Calculated properties

Ni2CuO4 (Fd-3m, no. 227), +1.6% (001) biaxial strain | GGA-PBEsol | atomic volume 9.5 Å^3/atom